Task: estimate the GGA-PBEsol result for MnAuZn6 (space group P4/mmm) (spins ferromagnetic).
Answer: atomic volume 13.9 Å³ per atom

Q: What does GGA-PBEsol give for Zn2HgTe3 (space group P1)?
A: The atomic volume is 26.8 Å³ per atom.

Q: What does HSE06 hybrid DFT give for AuCuO (space group P21/m) (+1% biaxial strain in the (100) plane)?
A: The longest O–neighbour distance in the first coordination sphere is 2.063 Å.

Task: estimate the GGA-PBEsol result for AuC2V5 (space group Immm, #71) (remark: without LO-TO splitting).
Answer: highest Γ-point phonon frequency 672 cm^-1

Q: What does HSE06 hybrid DFT give for AgAuCdSe4Si (space group I-4, #82)?
A: The calculated lowest direct band-gap energy E_dir is 0.988 eV.

Q: What does vdW-DF2 give for NiTa7 (space group I4/mmm, #139)?
A: The atomic volume is 18.4 Å³ per atom.

Task: estimate the r2SCAN meta-GGA result for MnRh3Sc2 (space group Cmmm, #65).
Answer: DOS near EF (about ±0.2 eV) 0.278 states/eV per atom, spin polarization around the Fermi energy 19.81 % and maximum atom-resolved spin moment 3.981 μB

Task: estimate the AM05 result for BeCd3Se2Te2 (space group Pmm2, #25).
Answer: atomic volume 28.2 Å³ per atom

Task: estimate the LDA+U result for AlCrF6 (space group P4/mmm, #123) (P4/mmm ordered phase, 67% dissimilar pairs).
Answer: maximum atom-resolved spin moment 2.772 μB

Q: What does rVV10 give for CuPd4Pt3 (space group I4/mmm, #139) (at 15 GPa)?
A: The atomic volume is 14.4 Å³ per atom.

Q: What does HISS give for AuAl (space group P21/m) (+1.5% uniaxial strain along [001])?
A: The calculated bandgap energy is 0.00 eV.
Experiment gives unstrained AuAl (monoclinic B31, P21/m) a band gap of 0 eV (metallic, no gap).

Q: What does mBJ give for AuCd2GaS4 (space group I-42m, #121)?
A: The calculated bandgap energy is 1.49 eV.

Task: estimate the r2SCAN meta-GGA result for hexagonal rhodium monoboride.
Answer: atomic volume 10.1 Å³ per atom

Q: What does r²SCAN+D3(BJ) give for Au2ClF3 (space group C2, #5) (C2 ordered phase, 38% dissimilar pairs) (remark: doubtful: it includes the strain energy of another functional's geometry)?
A: The E_rel (reference: C2 ordering, 50% unlike pairs) is 2.157 meV per atom.

Task: estimate the PET-MAD-S 1.6 (machine-learned potential) result for B2Co2LaLu2O3 (space group I4/mmm, #139).
Answer: atomic volume 12.3 Å³ per atom

Task: estimate the DFT-LDA result for AsCoS3 (space group C2/m, #12) (remark: doubtful: it includes the strain energy of another functional's geometry).
Answer: formation energy per atom -0.37 eV/atom

Task: estimate the rVV10 result for Fe4Hf3In (space group R-3m, #166) (remark: without LO-TO splitting).
Answer: highest Γ-point phonon frequency 230 cm^-1

Task: estimate the rMS-RPBEl result for IrTi7 (space group Fm-3m).
Answer: atomic volume 16.6 Å³ per atom

Task: estimate the DFT-LDA result for Mg2AlSi2 (space group Immm) (-0.8% uniaxial strain along [010]).
Answer: atomic volume 17.7 Å³ per atom

Task: estimate the r²SCAN+D3(BJ) result for SeTe5Ti3 (space group P3m1, #156).
Answer: DOS near EF (about ±0.2 eV) 0.410 states/eV per atom

Q: What does DFT-LDA give for infinite-layer SrCuO2 (space group P4/mmm)?
A: The DOS near EF (about ±0.2 eV) is 0.182 states/eV per atom and the average Fermi velocity is 6.654 10⁵ m/s.

Task: estimate the PET-OMat-S (machine-learned potential) result for AlCo3Nb2 (space group P4/mmm, #123).
Answer: bulk modulus B0 187 GPa

Task: estimate the RS-DDH result for AlF6NiTl (space group P312, #149) (+3.6% (0001) biaxial strain, out-of-plane dimension fixed) (remark: doubtful: the k-points may have missed a band edge, or a crossing of bands).
Answer: calculated bandgap energy 8.42 eV

Task: estimate the HSE06 hybrid DFT result for BaSeSr3Te3 (space group Amm2, #38) (+2% (010) biaxial strain, out-of-plane dimension fixed) (remark: doubtful).
Answer: electron effective mass m* 0.37 mₑ

Task: estimate the r2SCAN meta-GGA result for ScFeO3 (space group R-3c).
Answer: magnetization M 1.00 μ_B/atom

Task: estimate the vdW-DF2 result for Sn2Zr (space group P6422, #181) (remark: doubtful: it includes the strain energy of another functional's geometry).
Answer: formation energy per atom 0.00 eV/atom

Q: What does r2SCAN meta-GGA give for Hg6SSeTe4 (space group P3m1, #156)?
A: The atomic volume is 33.0 Å³ per atom.

Q: What does GGA-PBEsol give for Al5As2N2Sb (space group R3m, #160)?
A: The DOS near EF (about ±0.2 eV) is 0.262 states/eV per atom.

Q: What does HSEsol give for Bi2CsLiNa4 (space group P3m1, #156) (remark: doubtful: the gap is so narrow that the bands may be crossed or inverted)?
A: The calculated lowest direct band-gap energy E_dir is 0.101 eV.

Q: What does r2SCAN meta-GGA give for BMn6Zr2 (space group Fm-3m, #225) (parallel spin alignment)?
A: The maximum atom-resolved spin moment is 2.683 μB.

Q: What does r²SCAN+D3(BJ) give for C7H13Cl2N (space group P212121, #19)?
A: The lowest zone-centre optic mode frequency (negative when imaginary) is 28.37 cm^-1.

Q: What does r2SCAN meta-GGA give for O3-lithium chromium oxide (spin polarization neglected) (remark: doubtful: it includes the strain energy of another functional's geometry)?
A: The energy relative to the FM-initialized state is 1793 meV per Cr atom.